DFT results

compound  space group  system  method  elastic strain energy [meV per atom]  axial stress under uniaxial loading (tensile positive) [GPa]
aluminum nitride (AlN)  P42/mnm  under uniaxial strain of -1.5% in the [110] direction  PET-MAD-S 1.6 (machine-learned potential)  2.309  -4.515